Calculated properties

V3PN (Cmcm) / LAK (remark: not checked against measurements) / ρ₀λ product along a (constant mean free path approximation) 10.0 ×10⁻¹⁶ Ω m² / b-axis ρ₀λ figure of merit in the constant-mean-free-path approximation 18.2 ×10⁻¹⁶ Ω m² / ρ₀λ product along c (constant mean free path approximation) 10.6 ×10⁻¹⁶ Ω m² / (ρ₀λ)_avg, average over transport directions, constant mean free path 12.0 ×10⁻¹⁶ Ω m²
OH-terminated α-cristobalite SiO2(101) bearing 4.9 single Si–OH groups per square nanometer, adsorbed product of the step O-Hf(NEtMe)3* + H2O → O-Hf(NEtMe)2(OH)* + HNEtMe (earlier: Hf(NEtMe)4 binds at O-H and loses NEtMe as HNEtMe), 0.61 nm⁻² coverage / r2SCAN on r2SCAN+rVV10 geometries (remark: the product may have lower forms) / vacuum-level shift upon adsorption (vs. the adsorbate-free surface) -0.28 eV